Computed values

Q: What does r²SCAN give for a (010)-oriented surface of La-Ni-Cd compound La2Ni2Cd (space group Cmmm, no. 65)?
A: The F adsorption energy (r2SCAN) is -2.607 eV.

Task: estimate the G0W0 with spin-orbit coupling result for the zinc hafnium nitride ZnHfN2 (space group P3m1, no. 156).
Answer: computed energy band gap 3.3 eV

Task: estimate the the study of a defect in HSE06 (with r2SCAN's lattice and size correction) result for a Na interstitial in ordered Mg0.5Hg0.5SiP2 (space group I-4, no. 82).
Answer: donor level below the CBM (HSE06) 0.04 eV, defect acceptor ionization energy EA − EV calculated with HSE06 2.15 eV and HSE06 depth of the defect's deepest level from the nearer band edge 0.04 eV

Task: estimate the BEEF-vdW, on RPBE's structures result for a (0001)-oriented surface of hafnium silicide Hf5Si3 (space group P6_3/mcm, no. 193).
Answer: BEEF-vdW hydrogen adsorption energy E_ads -1.38 eV

Q: What does HSE06+D3 give for GaGeTe (space group R-3m, no. 166)?
A: The mean atomic volume is 26 Å^3/atom.

Q: What does HSE give for LaSc3Te6 (space group P21/m)?
A: The computed direct band gap is 0.53 eV and the computed Eg^SOC is 0.36 eV.

Q: What does r²SCAN give for ErNi4P2 (space group P42/mnm)?
A: The D_calc is 8.77 g/cm³, the formation energy ΔEcp relative to the most competing phases is -1 meV per atom and the density of states at the Fermi energy is 0.69 per eV per atom.

Task: estimate the r²SCAN result for the cadmium indium gallium oxide CdInGaO4 (space group Cmcm, no. 63).
Answer: D_calc 6.68 g/cm³, formation energy ΔEcp relative to the most competing phases 49 meV per atom and cohesion energy 4.25 eV per atom